Simulation summary

a free-standing (011) film of 8 cation layers cut from polar orthorhombic (Pca21) HfO2, polar axis c, with 3 HCl taken up on each face per 37 Å² cell / r2SCAN+rVV10 (remark: not checked against measurements; it may have no barrier to the lower form; only metastable) / mean bond length of Cl bound to 1 cation (at the polarization's positive face): 2.51 Å / mean Bader charge of Cl bound to 1 cation (at the polarization's positive face): -0.66 e / mean bond length of Cl bound to 2 cations (at the polarization's positive face): 2.58 Å / mean Bader charge of Cl bound to 2 cations (at the polarization's positive face): -0.69 e / mean bond length of O bound to 3 cations (at the polarization's positive face): 2.06 Å / mean Bader charge of O bound to 3 cations (at the polarization's positive face): -1.28 e
a free-standing (-111) film of 5 cation layers cut from monoclinic (P21/c) ZrO2, with 1 HCl taken up on each face per 44 Å² cell / r2SCAN+rVV10 (remark: not checked against measurements) / mean bond length of Cl bound to 1 cation (at the surface): 2.61 Å / mean Bader charge of Cl bound to 1 cation (at the surface): -0.73 e / mean bond length of O bound to 3 cations (at the surface): 2.13 Å / mean Bader charge of O bound to 3 cations (at the surface): -1.31 e / mean bond length of O bound to 4 cations (at the surface): 2.19 Å / mean Bader charge of O bound to 4 cations (at the surface): -1.35 e